Calculated properties

| Compound | Space group | System | Functional | Theoretical energy band gap [eV] | experiment |
|---|---|---|---|---|---|
| Lu3MgC | Pm-3m | - | r2SCAN | 0.00 | - |
| Li2PoBr6 | P-31m | - | HSE06 | 3.48 | - |
| cesium hexabromotungstate(V) | R-3 | - | HSE06 | 1.06 | - |
| V3H5 | P-3m1 | no spin | r2SCAN | 0.00 | - |
| CsAuCl3 | P-1 | - | HSE06 | 1.00 | - |
| Bi2MoO6 | Pca21 | - | r2SCANh | 3.19 | band gap = 2.7 eV (aurivillius) |
| TlTaO3 | R-3 | - | PBE | 2.89 | - |
| YAsTe | P4/nmm | - | r2SCAN+rVV10 | 0.00 | - |
| Mg2ZrBr6 | P3m1 | - | r2SCAN | 1.26 | - |
| (H2OCl)(SO3Cl) | Cm | - | r2SCAN+D4 | 3.63 | - |
| Ni3Al2 | R-3m | - | r2SCAN | 0.00 | - |
| KTlO | C2/m | - | HSE06 | 1.85 | - |